Crystal, Symmetry, System, Method, Remark, low-frequency dielectric constant
Ge2 N2 O1, Cmc21, uniaxial strain ∥ [010]: -2%, PBEsol, -, 8
Ge1 Si1, P21, uniaxial strain ∥ [100]: -3%, PBEsol, -, 29
N6 Zn1, C2, uniaxial strain ∥ [100]: +1%, r2SCAN, -, 5
Ge3 Hf3 N8, R-3m, "(11-20) biaxial strain, ε = -1.5%", PBEsol, -, 25
Ga1 O4 Sb1, P21/c, -, PBEsol, doubtful, 14
RbMgN3O6, R3, -, r2SCAN, -, 7
Ag1 Cd1 Cl3, P-31m, in the MgAgCl3 lattice, PBEsol, -, 8
Rb6OTe2, Fm-3m, -, r2SCAN+D3(BJ)-ATM, -, 8